Simulation summary

ring opening of adsorbed cyclo[CCCHCHCH] to adsorbed CCHCHCHC on the mixed Al/Ni-terminated NiAl(110) surface by rev-vdW-DF2 (remark: not checked against measurements) -> ΔE_rxn (species adsorbed separately) -0.09 eV
the reaction CH2CH* → CH2C* + H* on Si-terminated TiSi(210) (axes b < c < a) by r2SCAN+rVV10//rev-vdW-DF2 (remark: not checked against measurements) -> ΔE_rxn (species adsorbed separately) 0.34 eV
the reaction CCHCH2CO* + O* → CCHCHCO* + OH* on Ru(0001) by RPBE//rev-vdW-DF2 (remark: not checked against measurements) -> ΔE_rxn (species adsorbed separately) 0.34 eV
amorphous Ta2O5 with 4.7 OH per nm², reaction O-H* + Mo(NMe2)4 → O-Mo(NMe2)3* + HNMe2 (with further changes of bonds; Mo(NMe2)4 = tetrakis(dimethylamido)molybdenum), 1.27 nm² cell by HSE06-D3(BJ)//r2SCAN+rVV10 (remark: not checked against measurements; its electronic state is in doubt; one patch of a glass that a learned potential made; other bonds change too; the path was followed in a higher electronic state; the slab has a lower form) -> reaction energy from the separated reactants to the adsorbed products -3.44 eV, ΔE_des (gaseous product) 0.72 eV